First-principles data

LDA predicts that MnP-type WP (Pnma) (+4.5% biaxial strain in the (001) plane) has a density of states within about 0.2 eV of the Fermi energy of 0.516 states/eV per atom. GGA-PBEsol predicts that Hf5Cr (P4/mmm) has a density of states within about 0.2 eV of the Fermi energy of 1.409 states/eV per atom, a DOS spin polarization near E_F of -12.86 %, a G_Hill of 43.19 GPa, a Hill Young's modulus E_H of 115.3 GPa, an elastic constant C11 of 189.2 GPa and an elastic constant C12 of 76.96 GPa.